DFT results

wurtzite AlN (P63mc), Li on Al's site next to Sc on Al's site, charge 0, spin 1, about Cs symmetry, nucleus: N with 4 Al at 1.88 to 1.90 Å, 2.92 Å from the atom with the most spin, mean of 2 alike | PBEsol on HSE06 geometries | a_iso(¹⁴N) 0.84 MHz | ¹⁴N anisotropic hyperfine constant b (A∥ = a + 2b) 1.37 MHz | ¹⁴N quadrupole coupling constant e²qQ/h 0.17 MHz | net spin within the atom's Voronoi cell 0.050 electrons